{"compound": "gas-phase dissociative ionization e⁻ + ZnMe2(PMe3) → ZnMe2 + PMe3⁺ + 2 e⁻", "method": "ωB97M-V//ωB97X-D3(BJ)", "remark": "not checked against measurements", "thermodynamic threshold energy at 0 K [eV]": 8.05}
{"compound": "the gas-phase dissociative ionization e⁻ + SnEtCl3 → SnCl3 + C2H5⁺ + 2 e⁻", "method": "B2GP-PLYP-D3(BJ)//ωB97X-D3(BJ)", "remark": "not checked against measurements", "thermodynamic threshold energy at 0 K [eV]": 10.85}
{"compound": "reaction Mo(CO)2(PF3)(g) + e⁻ → Mo(CO)(PF3)⁻(g) + CO(g)", "method": "PBE0-D3(BJ)//ωB97X-D3(BJ)", "remark": "not checked against measurements", "thermodynamic threshold energy at 0 K [eV]": 1.29}
{"compound": "I⁻ formation from gaseous SiClI by electron-induced ion-pair dissociation, leaving SiCl⁺", "method": "B2GP-PLYP-D3(BJ)//ωB97X-D3(BJ)", "remark": "not checked against measurements", "thermodynamic threshold energy at 0 K [eV]": 7.29}
{"compound": "gas-phase ion-pair formation e⁻ + GeH3(NEt2) → GeH3⁻ + NEt2⁺ (rearranged) + e⁻", "method": "B2GP-PLYP-D3(BJ)//ωB97X-D3(BJ)", "remark": "not checked against measurements", "thermodynamic threshold energy at 0 K [eV]": 6.56}
{"compound": "the gas-phase dissociative electron attachment e⁻ + SbCl2(OEt) → SbCl2 + OEt⁻", "method": "CCSD(T)//ωB97X-D3(BJ)", "remark": "not checked against measurements", "thermodynamic threshold energy at 0 K [eV]": 1.58}
{"compound": "dissociative attachment process e + AuCl3 → Cl + AuCl2⁻ in the gas phase", "method": "r²SCAN-D4//ωB97X-D3(BJ)", "remark": "not checked against measurements", "thermodynamic threshold energy at 0 K [eV]": -2.71}
{"compound": "the gas-phase dissociative electron attachment e⁻ + Ni(MeCp)(allyl) → Ni(allyl)⁻ + MeCp", "method": "B2GP-PLYP-D3(BJ)//ωB97X-D3(BJ)", "remark": "not checked against measurements", "thermodynamic threshold energy at 0 K [eV]": 3.62}